| crystal | space group | method | photon energy at which the direct absorption coefficient reaches 1 μm⁻¹ [eV] | calculated excess of the optical onset over the energy gap [eV] | photon energy at which the direct absorption coefficient reaches 10 μm⁻¹ [eV] | α_dir(589 nm) [per μm] | ideal solar cell efficiency for a 0.5 μm thick absorber with direct absorption only [%] |
|---|---|---|---|---|---|---|---|
| monoclinic UO₂(H₂PO₂)₂·H₂O | P2₁/c | r2SCAN+rVV10 shifted to the HSE06 gap | 4.64 | 0.14 | 4.86 | 0.00 | 0.0 |
| C10H24Cl3CuN | P-1 | r2SCAN+rVV10 shifted to the HSE06 gap | 3.14 | 0.34 | 3.16 | 0.00 | 2.2 |
| triclinic C₁₉H₁₄FNO₂ | P-1 | r2SCAN+rVV10 shifted to the HSE06 gap | 3.32 | 0.04 | 3.33 | 0.00 | 2.0 |
| monoclinic Ca₂O₆SbYb | Pc | r2SCAN shifted to the HSE06 gap | 4.64 | 0.05 | 8.70 | 0.00 | 0.0 |